{"formula": "C₁₃H₁₇NOS", "sg": "#2", "xc": "r²SCAN+rVV10", "mean Bader charge (C) [e]": 0.13, "mean Bader charge (H) [e]": 0.05, "mean Bader charge (O) [e]": -1.11, "mean Bader charge (N) [e]": -1.27, "mean Bader charge (S) [e]": -0.07}